First-principles data

[PBEsol] InLiTiZr (P4mm, #99): density of states within about 0.2 eV of the Fermi level = 0.539 states/eV per atom, shear modulus (Hill average) = 37.98 GPa, Young's modulus (Hill average) = 99.19 GPa, elastic constant C11 = 108.0 GPa, elastic constant C12 = 68.54 GPa, elastic constant C13 = 74.92 GPa